Q: What does MS1 give for the (100) surface of BaPt2Al2 (space group P4/nmm) (6.6 Å film) (remark: doubtful: it includes the strain energy of another functional's geometry)?
A: The surface energy is 0.9 J/m2.

Q: What does HSE06 give for a (100) slab of scandium(III) selenide (Sc2Se3) (space group P2_1/m) (slab thickness = 13.0 Å)?
A: The surface energy is 0.6 J/m2.

Q: What does PBEsol give for a (100) slab of Au4 Ba1 La1 (space group I-4m2) (slab thickness = 4.2 Å)?
A: The surface energy is 0.8 J/m2.

Q: What does HSE06 give for a (11-20) slab of La2 Sc3 (space group R-3m) (slab thickness = 3.4 Å) (remark: doubtful: it includes the strain energy of another functional's geometry)?
A: The surface energy is 1.0 J/m2.

Q: What does MACE-MPA-0 (machine-learned potential) give for a (001) slab of K3 S4 W1 (space group I-43m) (slab thickness = 15.2 Å)?
A: The surface energy is 0.2 J/m2.

Q: What does PBEsol give for a (100) slab of Pd2 Si2 Sr1 (space group I4/mmm) (slab thickness = 6.4 Å)?
A: The surface energy is 1.1 J/m2.

Task: estimate the r2SCAN+D4 result for a (100) slab of Ba1 Mg1 O2 (space group P4/nmm) (slab thickness = 9.8 Å).
Answer: surface energy 1.1 J/m2

Task: estimate the rev-vdW-DF2 result for a (100) slab of Co1 Ni2 Pt3 (space group C2/m) (slab thickness = 19.4 Å) (remark: doubtful: it includes the strain energy of another functional's geometry).
Answer: surface energy 1.9 J/m2

Q: What does r2SCAN+SOC give for a (11-20) slab of Ca1 Sb1 (space group R3m) (slab thickness = 4.8 Å) (remark: doubtful: it includes the strain energy of another functional's geometry)?
A: The surface energy is 0.7 J/m2.

Task: estimate the PET-OMat-S (machine-learned potential) result for the (100) surface of W2IrRh (space group I4/mmm) (9.7 Å film).
Answer: surface energy 3.1 J/m2

Q: What does MACE-MPA-0 (machine-learned potential) give for a (10-10) slab of Hf2AlC MAX phase (space group P6_3/mmc) (slab thickness = 11.2 Å)?
A: The surface energy is 2.3 J/m2.

Q: What does HSE06 give for a (110) slab of Al5 Ir4 Ta1 (space group P4/mmm) (slab thickness = 8.3 Å) (remark: doubtful: it includes the strain energy of another functional's geometry)?
A: The surface energy is 2.3 J/m2.

Q: What does MACE-MPA-0 (machine-learned potential) give for a (100) slab of Ir2 Mo1 (space group Pnma) (slab thickness = 7.1 Å)?
A: The surface energy is 2.8 J/m2.

Task: estimate the PET-OMat-S (machine-learned potential) result for a (110) slab of Mn1 Mo1 Sc2 (space group P4mm) (slab thickness = 4.3 Å).
Answer: surface energy 1.4 J/m2

Q: What does MACE-MPA-0 (machine-learned potential) give for a (001) slab of Nb2 Sn1 (space group I4/mmm) (slab thickness = 9.1 Å)?
A: The surface energy is 2.7 J/m2.

Q: What does PBEsol give for the (001) surface of MgTl2Cl4 (space group C2/m) (15.1 Å film)?
A: The surface energy is 0.1 J/m2.

Task: estimate the BEEF-vdW result for a (100) slab of As1 Rh1 Te1 (space group Pca2_1) (slab thickness = 9.2 Å) (remark: doubtful: it includes the strain energy of another functional's geometry).
Answer: surface energy 0.9 J/m2

Task: estimate the r²SCAN result for a (110) slab of Au4 Mn1 Y1 (space group P4/mmm) (slab thickness = 10.0 Å).
Answer: surface energy 0.9 J/m2

Task: estimate the MACE-MPA-0+D3(BJ) (machine-learned potential) result for a (110) slab of Rb2 Se2 Te1 (space group Cmc2_1) (slab thickness = 12.7 Å).
Answer: surface energy 0.3 J/m2

Q: What does BLYP give for a (11-20) slab of C4 Hf1 V3 (space group R-3m) (slab thickness = 7.5 Å) (remark: doubtful: it includes the strain energy of another functional's geometry)?
A: The surface energy is 2.4 J/m2.

Task: estimate the r²SCAN result for the (100) surface of MgPt5Pd2 (space group I4/mmm) (3.9 Å film).
Answer: surface energy 2.0 J/m2

Task: estimate the HSE06 result for the (010) surface of Ag2SnSe2Te (space group Cmc21) (3.8 Å film).
Answer: surface energy 0.2 J/m2

Task: estimate the MACE-MPA-0 (machine-learned potential) result for a (10-10) slab of Ca2 Cd1 O3 (space group P-3m1) (slab thickness = 8.8 Å).
Answer: surface energy 1.7 J/m2

Q: What does HSE06 give for a (100) slab of P1 Pt3 Y1 (space group I4mm) (slab thickness = 7.9 Å) (remark: doubtful: it includes the strain energy of another functional's geometry)?
A: The surface energy is 1.6 J/m2.

Task: estimate the PBEsol result for a (100) slab of Mg1 Rb1 Sb1 (space group P4/nmm) (slab thickness = 21.8 Å).
Answer: surface energy 0.5 J/m2

Q: What does r²SCAN give for a (110) slab of Fe5 Nb1 V4 (space group P4/mmm) (slab thickness = 5.9 Å) (remark: doubtful)?
A: The surface energy is 2.4 J/m2.

Task: estimate the HSEsol result for the (11-20) surface of ScInS2 (space group P63/mmc) (7.3 Å film) (remark: doubtful: it includes the strain energy of another functional's geometry).
Answer: surface energy 0.7 J/m2

Q: What does PET-MAD-S 1.6 (machine-learned potential) give for a (001) slab of Mg1 Ti1 Zn1 (space group P4/nmm) (slab thickness = 10.3 Å)?
A: The surface energy is 0.9 J/m2.

Q: What does r²SCAN give for a (11-20) slab of Au6 Ge1 Sr1 (space group R-3m) (slab thickness = 17.1 Å)?
A: The surface energy is 0.8 J/m2.

Task: estimate the r2SCAN+D3(BJ)-ATM result for a (11-20) slab of Cu1 Hf1 N1 S1 (space group R-3m) (slab thickness = 3.6 Å).
Answer: surface energy 1.3 J/m2

Q: What does PET-OMat-S (machine-learned potential) give for a (010) slab of C4 Hf5 N1 (space group Immm) (slab thickness = 4.6 Å)?
A: The surface energy is 1.7 J/m2.

Task: estimate the PET-OMat-S (machine-learned potential) result for the (110) surface of Ti2ZnAl (space group P4/mmm) (3.9 Å film).
Answer: surface energy 1.5 J/m2